Calculations on trigonal Re₂Ta₂SeTe₇ (P3m1) with LDA (remark: doubtful: it includes the strain energy of another functional's geometry) yield a formation energy from the elements of -0.03 eV per atom.

Calculations on tetragonal Ti₂PbCaS₆ (P4/mmm) with PW91 (remark: doubtful: it includes the strain energy of another functional's geometry) yield a formation energy from the elements of -1.19 eV per atom.

With RPBE, we obtain for monoclinic NiPtW₂ (C2/m) (remark: doubtful: it includes the strain energy of another functional's geometry) a formation energy from the elements of 0.06 eV per atom.

With WC, we obtain for monoclinic WSi₃O₈ (C2) (remark: doubtful: it includes the strain energy of another functional's geometry) a formation energy from the elements of -2.39 eV per atom.

With PET-OMat-S (machine-learned potential), we obtain for pyrite CuS₂ (starting from the Pbca phase) (remark: doubtful: it includes the strain energy of another functional's geometry) a formation energy from the elements of -0.09 eV per atom.

Calculations on YCrO3 (Pm-3m) with PBEsol (remark: not the ground state) yield a formation energy from the elements of -2.63 eV per atom.

Calculations on NaAlPb (P4/nmm) with SevenNet-l3i5 (machine-learned potential) yield a formation energy from the elements of -0.04 eV per atom.

With PBE+D3, we obtain for rhombohedral Lu₂SbBi (R3̄m) a formation energy from the elements of -0.93 eV per atom.

Calculations on Hg3S2Se (P3m1) with LDA yield a formation energy from the elements of -0.31 eV per atom.

Calculations on rhombohedral Pt₃TeO₆ (R3) with r2SCAN yield a formation energy from the elements of -0.26 eV per atom.

With PBE, we obtain for a two-dimensional structure of BiGe₂SbS₅ a formation energy from the elements of -0.25 eV per atom.

Calculations on hexagonal Fe₃Mn (P6̄m2) with r2SCAN yield a formation energy from the elements of 0.60 eV per atom.

Calculations on tetragonal Ga₄InAs₅ (I4̄m2) with PBEsol yield a formation energy from the elements of -0.28 eV per atom.

With RPBE, we obtain for trigonal InAl₅Sb₆ (P31m) a formation energy from the elements of -0.17 eV per atom.

With PBE, we obtain for orthorhombic Mn₂SmC₂ (Fddd) a formation energy from the elements of -0.24 eV per atom.

Calculations on orthorhombic Hf₄CN₃ (Cmmm) with PBEsol yield a formation energy from the elements of -1.71 eV per atom.

With optB88-vdW, we obtain for trigonal PbCdSe₂ (P3m1) (remark: doubtful: it includes the strain energy of another functional's geometry) a formation energy from the elements of -0.44 eV per atom.

Calculations on KZnCO3F (P-6m2) with r2SCAN yield a formation energy from the elements of -1.87 eV per atom.

Calculations on orthorhombic SnCdSTe (Amm2) with rev-vdW-DF2 yield a formation energy from the elements of -0.36 eV per atom.

Calculations on trigonal Al₃NPAs (P3m1) with SCAN yield a formation energy from the elements of -0.64 eV per atom.

Calculations on monoclinic NbWCN (Pm) with r2SCAN+rVV10 (remark: doubtful: it includes the strain energy of another functional's geometry) yield a formation energy from the elements of -0.44 eV per atom.

Calculations on cubic Si₅Ge₃ (P4̄3m) with PET-OMat-S (machine-learned potential) yield a formation energy from the elements of 0.02 eV per atom.

With SevenNet-l3i5 (machine-learned potential), we obtain for rhombohedral Be₂RbBO₃F₂ (R32) a formation energy from the elements of -2.87 eV per atom.

With r2SCAN, we obtain for rock-salt TiN (Fm-3m) a formation energy from the elements of -1.96 eV per atom. In experiments on it, the formation enthalpy is -336 kJ/mol (NaCl type, 298 K).

With LDA, we obtain for tetragonal Sc₄YN₅ (I4/m) (remark: doubtful: it includes the strain energy of another functional's geometry) a formation energy from the elements of -2.23 eV per atom.

Calculations on trigonal Zn₆S₃SeTe₂ (P3m1) with PW91 yield a formation energy from the elements of -0.65 eV per atom.

Calculations on NbSnS2Se2 (Cm) with rev-vdW-DF2 yield a formation energy from the elements of -0.54 eV per atom.

With PET-OMat-S (machine-learned potential), we obtain for WGeSi (I4mm) a formation energy from the elements of -0.10 eV per atom.

Calculations on rhombohedral LuTlTe₂ (R3̄m) with PBEsol (remark: doubtful: it includes the strain energy of another functional's geometry) yield a formation energy from the elements of -0.92 eV per atom.

Calculations on cubic NdEuB₁₂ (Fm3̄m) with PBE+U yield a formation energy from the elements of -0.48 eV per atom.

Calculations on tetragonal TiHfPb₂O₆ (P4mm) with r2SCAN yield a formation energy from the elements of -2.72 eV per atom.

With PBE, we obtain for tetragonal KAgBr₂ (P4/mmm) a formation energy from the elements of -0.95 eV per atom.